Simulation summary

Task: estimate the r2SCAN+rVV10 result for Fddd TiSi2(111) on P3221 SiO2(01-11) (remark: this method failed a lab check: work of separation).
Answer: work of separation (WoS) 0.92 J/m²

Q: What does r2SCAN+rVV10 give for Li(110) deposited on Mo2C(101)?
A: The interfacial cleavage energy is 2.43 J/m², the interfacial work of adhesion (bounded above by 2γ of the metal) is 1.10 J/m² and the equilibrium wetting angle θ_eq is 0 degrees.

Q: What does r2SCAN+rVV10 give for P-62m TaN(10-10) on Pmn21 Cu2MgSiS4(110) (remark: this method failed a lab check: work of separation)?
A: The work of separation (WoS) is 1.72 J/m².

Task: estimate the r2SCAN+rVV10 result for Be(0001) deposited on rutile-type TiO2(110) (remark: this method failed its lab check).
Answer: interfacial cleavage energy 1.20 J/m², interfacial work of adhesion (bounded above by 2γ of the metal) 1.20 J/m² and equilibrium wetting angle θ_eq 114 degrees

Q: What does r2SCAN+rVV10 give for cubic AlSb(100) deposited on tetragonal InGaSb2(001) [zincblende (100)], coincidence cell 4?
A: The interfacial separation energy per unit area is 1.85 J/m².

Q: What does r2SCAN+rVV10 give for orthorhombic Zn2SnO4(101) [spinel (111)] deposited on hexagonal Sc2O2S(0001)?
A: The work of separation (WoS) is 1.14 J/m² and the interface dipole potential step ΔV is -0.26 eV.

Task: estimate the r2SCAN+rVV10 result for R-3c AlF3(0001) on C2/c Nb2O5(100).
Answer: work of separation (WoS) 1.17 J/m² and interface dipole potential step ΔV 2.46 eV

Q: What does r2SCAN+rVV10 give for orthorhombic HfSi2(001) deposited on orthorhombic Si2N2O(100) (remark: this method failed a lab check: work of separation)?
A: The work of separation (WoS) is 2.14 J/m².

Q: What does r2SCAN+rVV10 give for 4H SiC(11-20) deposited on orthorhombic PdF4(100)?
A: The work of separation (WoS) is 4.49 J/m² and the interface dipole potential step ΔV is -5.04 eV.

Task: estimate the r2SCAN+rVV10 result for Cmcm CaPtO3(010) on Pnma LaScO3(111).
Answer: work of separation (WoS) 1.81 J/m²

Q: What does r2SCAN+rVV10 give for Sn(100) deposited on ZrC(110)?
A: The interfacial cleavage energy is 2.15 J/m², the interfacial work of adhesion (bounded above by 2γ of the metal) is 1.19 J/m² and the equilibrium wetting angle θ_eq is 0 degrees.

Q: What does r2SCAN+rVV10 give for trigonal GeO2(10-10) deposited on hexagonal BaNiO3(10-10)?
A: The work of separation (WoS) is 1.03 J/m², the minimum atom–atom distance between film and substrate is 1.83 angstrom and the interface dipole potential step ΔV is 3.86 eV.

Task: estimate the r2SCAN+rVV10 result for tetragonal NbAs(001) deposited on cubic CaO(100) (remark: this method failed a lab check: work of separation).
Answer: work of separation (WoS) 0.60 J/m²

Task: estimate the r2SCAN+rVV10 result for tetragonal NbP(001) deposited on cubic PdAs2(100) (remark: the work of separation and contact potential missed their lab checks).
Answer: work of separation (WoS) 1.71 J/m² and Φ(NbP) − Φ(PdAs2) -0.55 eV

Q: What does r2SCAN+rVV10 give for Pbcn Mo2C(010) on R-3c Ga2O3(10-11) (remark: this method failed a lab check: work of separation)?
A: The work of separation (WoS) is 2.69 J/m².

Task: estimate the r2SCAN+rVV10 result for cubic C(110) deposited on InSe(0001) (P-6m2).
Answer: work of separation (WoS) 0.33 J/m² and interface dipole potential step ΔV -0.05 eV

Task: estimate the r2SCAN+rVV10 result for tetragonal WSi2(001) deposited on SiO2(110) (I-42d) (remark: this method failed a lab check: work of separation).
Answer: work of separation (WoS) 0.93 J/m²

Q: What does r2SCAN+rVV10 give for 6H SiC(0001)B on F-43m GaN(111)A?
A: The work of separation (WoS) is 6.36 J/m², the minimum atom–atom distance between film and substrate is 1.81 angstrom and the interface dipole potential step ΔV is 1.66 eV.

Task: estimate the r2SCAN+rVV10 result for cubic Au(111) deposited on cubic ZnS(111)A (remark: this method failed a lab check: work of separation).
Answer: work of separation (WoS) 0.84 J/m²

Q: What does r2SCAN+rVV10 give for P-4m2 Ga2AsP(001) [zincblende (100)] on F-43m GaAs(100), fit 2?
A: The interfacial separation energy per unit area is 2.38 J/m² and the interfacial dipole shift is 0.01 eV.

Q: What does r2SCAN+rVV10 give for monoclinic Bi2Ti4O11(100) deposited on SiO2(100) (I-42d)?
A: The work of separation (WoS) is 0.13 J/m², the minimum atom–atom distance between film and substrate is 2.66 angstrom and the interface dipole potential step ΔV is 0.21 eV.

Task: estimate the r2SCAN+rVV10 result for trigonal NiTe2(0001) deposited on cubic Si(111) (remark: this method failed a lab check: work of separation).
Answer: work of separation (WoS) 1.56 J/m²

Q: What does r2SCAN+rVV10 give for I41md NbAs(001) on Aea2 Si2CN4(100) (remark: this method failed a lab check: work of separation)?
A: The work of separation (WoS) is 1.08 J/m².

Task: estimate the r2SCAN+rVV10 result for Fm-3m NdSe(100) on P-6m2 LiPd(10-10).
Answer: work of separation (WoS) 1.74 J/m² and Φ(NdSe) − Φ(LiPd) -0.44 eV

Task: estimate the r2SCAN+rVV10 result for cubic LaCd(111) deposited on orthorhombic Si2N2O(100) (remark: this method failed a lab check: work of separation).
Answer: work of separation (WoS) 2.83 J/m²

Task: estimate the r2SCAN+rVV10 result for tetragonal NbAs(001) deposited on trigonal CaZn2As2(0001) (remark: this method failed a lab check: work of separation).
Answer: work of separation (WoS) 0.83 J/m²

Q: What does r2SCAN+rVV10 give for tetragonal La2Pd2O5(111) deposited on SiO2(100) (I-42d)?
A: The work of separation (WoS) is 1.48 J/m² and the interface dipole potential step ΔV is -1.43 eV.

Q: What does r2SCAN+rVV10 give for cubic Cu3TaS4(110) deposited on orthorhombic LaFeO3(100)?
A: The work of separation (WoS) is 1.11 J/m² and the interface dipole potential step ΔV is 2.60 eV.

Task: estimate the r2SCAN+rVV10 result for P63mc AlN(11-20) on Fm-3m SrO(100).
Answer: work of separation (WoS) 2.32 J/m², minimum atom–atom distance between film and substrate 1.99 angstrom and interface dipole potential step ΔV 4.26 eV

Task: estimate the r2SCAN+rVV10 result for trigonal SiO2(01-11) deposited on orthorhombic GeS(100).
Answer: work of separation (WoS) 0.43 J/m²

Q: What does r2SCAN+rVV10 give for Im-3m Cr(100) on Cm B4C(010) (remark: this method failed a lab check: work of separation)?
A: The work of separation (WoS) is 3.15 J/m².

Q: What does r2SCAN+rVV10 give for Cmcm HfGe2(001) on I-42d SiO2(100) (remark: this method failed a lab check: work of separation)?
A: The work of separation (WoS) is 0.72 J/m².